Calculated properties

[PET-OMat-S (machine-learned potential)] C2GeSi2Sn in P3m1 (remark: without LO-TO splitting): top zone-centre optical mode = 764 cm^-1
[PET-OMat-S (machine-learned potential)] ZrMoCN in P3m1 (remark: without LO-TO splitting): top zone-centre optical mode = 705 cm^-1
[LDA] BiI6Sb in P312 (remark: without LO-TO splitting): top zone-centre optical mode = 158 cm^-1
[PBEsol] BGaP2 in P3m1 (remark: without LO-TO splitting): top zone-centre optical mode = 707 cm^-1
[PET-MAD-S 1.6 (machine-learned potential)] Cd3Se4TeZn2 in Cm (remark: without LO-TO splitting): top zone-centre optical mode = 206 cm^-1
[PBE] CdMnSe2 in R3m (remark: without LO-TO splitting): top zone-centre optical mode = 205 cm^-1
[MACE-MPA-0 (machine-learned potential)] CoNiPdSi6 in Imm2 (remark: without LO-TO splitting): top zone-centre optical mode = 355 cm^-1
[MACE-MPA-0 (machine-learned potential)] NbP2Ta in P-6m2 (remark: without LO-TO splitting): top zone-centre optical mode = 251 cm^-1
[MACE-MPA-0 (machine-learned potential)] Ni2GeSi in Pmn21 (remark: without LO-TO splitting): top zone-centre optical mode = 355 cm^-1
[Stillinger-Weber (force field)] Cd2HgSeTe2 in P3m1 (remark: without LO-TO splitting): top zone-centre optical mode = 221 cm^-1
[PBEsol+D3(BJ)] LaAgF4 in R-3m (remark: without LO-TO splitting): top zone-centre optical mode = 410 cm^-1
[PET-OMat-S (machine-learned potential)] GeMoSi3W in Amm2 (remark: without LO-TO splitting): top zone-centre optical mode = 398 cm^-1